First-principles data

Ru(0001) surface with a 1/4 ML p(2×2) oxygen adlayer in hcp hollow sites, surface Ru atom (bonded to 9 Ru, and to S of the adsorbate; 1.2 Å below the adsorbate-free surface's top heavy atom) beside intact adsorbed H2S, surface coverage 0.99 nm⁻² | RPBE ΔSCF on r2SCAN+rVV10 geometries | Ru 3d5/2 XPS peak position on a Fermi-referenced binding-energy scale calibrated with one measured line 279.68 eV | XPS chemical shift of Ru 3d5/2 from the substrate component -0.32 eV